First-principles data

| formula | symmetry | case | functional | remark | surface energy per unit area [J/m^2] |
|---|---|---|---|---|---|
| Ta3Nb8(001) slab | C2/m | 12.4-Å-thick slab | HSE | doubtful: it includes the strain energy of another functional's geometry | 2.7 |
| ZrW4Mo5(110) slab | P4/mmm | 6.7-Å-thick slab | PET-MAD-S 1.6 (machine-learned potential) | - | 3.0 |
| Au2Ag8In(110) slab | C2/m | 7.9-Å-thick slab | GGA-PBEsol | - | 1.2 |
| La4Te3S | R-3m | (11-20) surface, 6.5 Å film | GGA-PBEsol | - | 0.8 |
| Sc6TeO12(11-20) slab | R-3 | 9.2-Å-thick slab | HSE | - | 1.3 |
| Fe5Al6(001) slab | Immm | 5.9-Å-thick slab | PBEsol+SOC | - | 2.1 |
| K3F2Br(100) slab | Immm | 10.7-Å-thick slab | vdW-DF2 | doubtful: it includes the strain energy of another functional's geometry | 0.4 |
| LuPb2 | I4/mmm | (101) surface, 7.3 Å film | MS-B86bl | doubtful: it includes the strain energy of another functional's geometry | 0.7 |
| CoAg2Cu2(101) slab | I4/mmm | 8.1-Å-thick slab | GGA-PBEsol | - | 1.6 |
| RbCa2Cl5(100) slab | Immm | 6.3-Å-thick slab | r²SCAN | - | 0.4 |
| Ga2STe2(100) slab | Imm2 | 8.2-Å-thick slab | LDA | doubtful: it includes the strain energy of another functional's geometry | 0.4 |
| magnesium cyanamide(10-10) slab | R-3m | 7.5-Å-thick slab | GGA-PBEsol | - | 1.4 |